DFT results

- Rh3Sr2Zn (space group #166): DFT-PBEsol K_0 104 GPa
- As3STb4 (space group #139): DFT-r2SCAN K_0 88 GPa